Computed values

crystal & symmetry & functional & magnetic moment [μB/atom] \\
\hline
scandium copper selenide Sc2CuSe & No. 63 & DFT (r2SCAN) & 0.00 \\
yttrium zirconium oxide Y3ZrO & No. 221 & DFT (r2SCAN) & 0.00 \\